{"compound": "AlGa3In2N6", "space_group": "#156", "method": "SevenNet-l3i5 (machine-learned potential)", "lowest optical phonon frequency at Γ (imaginary shown as negative) [cm⁻¹]": 53.57}
{"compound": "trigonal Te", "space_group": "#152", "system": "+3% axial strain along [1-100] at fixed cross-section", "method": "PBE+D3(BJ)", "lowest optical phonon frequency at Γ (imaginary shown as negative) [cm⁻¹]": 79.35}
{"compound": "2H-WS2", "space_group": "P63/mmc", "method": "optB88-vdW", "lowest optical phonon frequency at Γ (imaginary shown as negative) [cm⁻¹]": 25.51}
{"compound": "Ga3LuO6", "space_group": "#8", "method": "MACE-MPA-0 (machine-learned potential)", "lowest optical phonon frequency at Γ (imaginary shown as negative) [cm⁻¹]": 60.47}
{"compound": "AlN", "space_group": "#194", "method": "rev-vdW-DF2", "lowest optical phonon frequency at Γ (imaginary shown as negative) [cm⁻¹]": -42.16}
{"compound": "Al4P2AsSb", "space_group": "R3m", "method": "GFN1-xTB (tight binding)", "lowest optical phonon frequency at Γ (imaginary shown as negative) [cm⁻¹]": 14.32}
{"compound": "O3ScY", "space_group": "#8", "method": "r²SCAN", "lowest optical phonon frequency at Γ (imaginary shown as negative) [cm⁻¹]": 57.17, "mean clamped-ion dielectric constant": 4.047, "directionally averaged long-wavelength refractive index": 2.012}
{"compound": "ScGaAl2N4", "space_group": "P3m1", "method": "DFT-LDA", "lowest optical phonon frequency at Γ (imaginary shown as negative) [cm⁻¹]": 96.05}
{"compound": "B2 RuTi", "space_group": "#221", "system": "under uniaxial strain of -2.4% in the [110] direction", "method": "PET-OMat-S (machine-learned potential)", "lowest optical phonon frequency at Γ (imaginary shown as negative) [cm⁻¹]": 209.9}
{"compound": "GaO3Sc", "space_group": "#8", "system": "lattice fixed to that of InGaO3", "method": "r²SCAN", "lowest optical phonon frequency at Γ (imaginary shown as negative) [cm⁻¹]": 60.96}
{"compound": "O9Pb3SnTi2", "space_group": "#65", "method": "MACE-MPA-0+D3(BJ) (machine-learned potential)", "lowest optical phonon frequency at Γ (imaginary shown as negative) [cm⁻¹]": -152.7}
{"compound": "Ag3Br2I", "space_group": "#164", "method": "RPBE", "lowest optical phonon frequency at Γ (imaginary shown as negative) [cm⁻¹]": 14.05}